Simulation summary

| crystal | case | functional | remark | harmonic wavenumber [cm-1] |
|---|---|---|---|---|
| hydroxylated α-cristobalite SiO2(101) (single silanols, 4.9 OH/nm²) | band of the bend of OH bonded to Si (mixed with the bend of OH bonded to Ge; the highest in wavenumber of 3 such; one mode per cell) at the reacting site before the step Ge-O-H* + Hf(NMe2)4 → Ge-O-Hf(NMe2)3* + HNMe2 (earlier: GeCl4 binds at O-H and loses Cl as HCl, then H2O replaces the grafted group's Cl with OH, releasing HCl (three times)), 1.6 nm² cell | DFT (PBEsol) | such values missed their lab check in r2SCAN+rVV10 | 1061 |